Calculated properties

1. B dopant at the coincidence-matched Ru(0001)–Ti(0001) heterointerface, solute coverage 1 atom per 1.01 nm², 16:13 coincidence cell, 13.9° rotation, Ti strained 2.2% and 2.2%: PBEsol (remark: the same calculation in r2SCAN missed its lab check; an idealized interface, with no sites tried inside the Ti; the conductor would break within itself first) change in Griffith work of interfacial separation per solute atom (Rice-Wang, negative if embrittling), solute on the ruthenium fracture surface 0.52 eV
2. Ga solute at a Σ17 [001](410) symmetric tilt GB in fcc Cu, solute coverage of one atom per 0.79 nm²: RPBE (remark: only its sign in r2SCAN was checked against measurements) ΔW_sep per solute atom (Rice-Wang), solute at the most stable site of either fracture surface, negative for embrittlement -0.23 eV
3. Ti substituting on the Si site at the (211) twin interface in C11b-type MoSi2, solute coverage of one atom per 0.85 nm²: PBEsol (remark: not checked against measurements) ΔW_sep per solute atom (Rice-Wang), solute at the most stable site of either fracture surface, negative for embrittlement 0.91 eV
4. Hf at the Σ11 (332)[1-10] symmetric tilt grain boundary in bcc Mo, one solute atom per 0.93 nm²: RPBE (remark: only its sign in r2SCAN was checked against measurements) ΔW_sep per solute atom (Rice-Wang), solute at the most stable site of either fracture surface, negative for embrittlement -0.08 eV